Computed values

At the DLPNO-CCSD(T)/CBS//B3LYP-D4 plus ωB97M-V/SMD solvation level, the aqueous cleavage of the Si-N bond of Si(NH2)F2-NH2 (a cluster model of silicon nitride) by F⁻ (3 further explicit waters, etchant at 1 mol/L, associative path) (remark: this method missed its lab check; in ωB97M-V/SMD it lies below a neighboring minimum, so is no barrier from that side) shows a Gibbs energy of the third transition state relative to the separated reactants (2 H transfers, 25 °C) of 32.7 kJ/mol.
According to r²SCAN, dissolved Ni in TaN (P-6m2) (rich limits set by the pure elements or spontaneous vacancies, ignoring other compounds) (remark: not checked against measurements) has an equilibrium activation energy of diffusion as an interstitial, from its most stable site (Ta-rich) of 7.32 eV and an equilibrium activation energy of diffusion as an interstitial, from its most stable site (N-rich) of 9.97 eV.
According to r²SCAN, an In atom (bonded to 5 O; to 6 O without the defect; 2.72 Å from the defect) at an O vacancy (charge 0; the missing O was bonded to 2 In and 1 Ga; nearest metals Ga at 1.5 Å, In at 1.7 Å, In at 2.7 Å, Ga at 3.1 Å and Ga at 3.2 Å) in amorphous ternary oxide containing indium and gallium in a mole ratio of 1 to 1 (remark: such values missed their lab check, which had only other elements; a learned potential made the glass) has a quadrupole coupling C_Q of ¹¹⁵In of 336 MHz and a field-gradient asymmetry η of 0.44.
At the PBE0-D3(BJ)/SMD//B3LYP-D4 level, the aqueous cleavage of the Ge-O bond of Ge(OH)3-OSi(OH)3 (a cluster model of SiGe's oxide) by HF (3 further explicit waters, etchant at 1 mol/L, associative path) (remark: this method missed its lab check) shows a Gibbs energy barrier at 25 °C (largest rise from the reactants or any minimum reached first) of 28.3 kJ/mol and a log10 of the Eyring rate per bond in s⁻¹ (25 °C, 1 mol/L of etchant) of 7.8.